| Formula | Symmetry | Theory | Remark | Result |
|---|---|---|---|---|
| Ir$_2$RuNi | No. 47 | DFT-r2SCAN | - | plasma frequency 5.92 eV; root-mean-square Fermi velocity 4.36 ×10⁵ m/s; bulk resistivity × electron mean free path 6.77 ×10⁻¹⁶ Ω m²; minimum plasma energy ħω_p 4.47 eV; maximum plasma frequency 6.81 eV; resistivity–mean free path product along the best axis 5.29 ×10⁻¹⁶ Ω m² |
| Bi$_5$La$_6$Se | No. 12 | r2SCAN+rVV10 | - | minimum La–Se interatomic distance 3.21 Å; minimum La–Bi interatomic distance 3.27 Å |
| Al$_2$Rb$_2$Sb$_2$O$_7$ | No. 164 | DFT-r2SCAN | - | 11 component of the elastic stiffness tensor in Voigt notation 143 GPa; 12 component of the elastic stiffness tensor in Voigt notation 55.3 GPa; 13 component of the elastic stiffness tensor in Voigt notation 16.8 GPa; 33 component of the elastic stiffness tensor in Voigt notation 57.1 GPa; 44 component of the elastic stiffness tensor in Voigt notation 13.0 GPa; 14 component of the elastic stiffness tensor in Voigt notation -2.1 GPa |
| CuYbCs$_2$Cl$_6$ | No. 225 | r2SCAN+rVV10 | - | spontaneous magnetization 0.043 T; electron spin polarisation at ε$_F$ -100 % |
| Os$_2$CoBa$_4$O$_{12}$ | No. 166 | r2SCAN+U | - | Ba 5p orbital occupancy per atom 5.9; E$_F$-referenced center of mass of the occupied Ba 5p partial DOS -11.90 eV; Co 3d orbital occupancy per atom 7.1; E$_F$-referenced center of mass of the occupied Co 3d partial DOS -3.78 eV; Os 5d orbital occupancy per atom 4.8; E$_F$-referenced center of mass of the occupied Os 5d partial DOS -6.43 eV |
| Al$_5$Ru$_6$As | No. 71 | DFT-r2SCAN | - | interband part of Im ε(ω) at a photon energy of 0.5 eV 45; interband part of Im ε(ω) at a photon energy of 0.75 eV 15; interband part of Im ε(ω) at a photon energy of 1 eV 6.2; interband part of Im ε(ω) at a photon energy of 1.25 eV 3.6; interband part of Im ε(ω) at a photon energy of 1.5 eV 2.7; interband part of Im ε(ω) at a photon energy of 2 eV 5.1 |
| Al$_5$IrHf | No. 123 | DFT-r2SCAN | metallic, and in good metals electrons carry most of the heat | K/μ 1.70; compressional wave velocity 5.70 km/s; transverse acoustic velocity 3.27 km/s; Debye sound velocity v$_D$ 3.64 km/s; Debye characteristic temperature 423 K; minimum lattice thermal conductivity 1.0 W/m-K |
| In$_2$PdYb | No. 63 | DFT-r2SCAN | - | enthalpy of formation -0.73 eV/atom |
| InAl$_3$B$_4$O$_{12}$ | No. 155 | DFT-r2SCAN | - | main component V$_{zz}$ of the EFG tensor at In -3.54 ×10²¹ V/m²; η$_Q$(In) 0.00; modulus of the indium nuclear quadrupole coupling e²Qq/h 66.1 MHz; highest ν$_{NQR}$(In) 11.0 MHz; main component V$_{zz}$ of the EFG tensor at Al -0.39 ×10²¹ V/m²; η$_Q$(Al) 0.25 |
| Zr5AuSb3 | P63/mcm | DFT-r2SCAN | - | Sb 5p orbital occupancy per atom 3.6; E$_F$-referenced center of mass of the occupied Sb 5p partial DOS -3.66 eV |
| BaPbO3 | Imma | r2SCAN + SOC | - | SOC-induced valence-band spin splitting 0.00 meV; valence-band spin-splitting coefficient α 0.00 eV Å; conduction-band spin splitting Δ$_c$ 0.00 meV; spin-splitting coefficient α$_{CB}$ 0.00 eV Å |
| C$_9$H$_9$CrNO$_7$ | No. 9 | r2SCAN+rVV10 | - | avg. Bader vol. (N) 11.5 Å³; avg. Bader vol. (H) 5.9 Å³; avg. Bader vol. (Cr) 8.1 Å³; avg. Bader vol. (C) 9.2 Å³; avg. Bader vol. (O) 18.3 Å³ |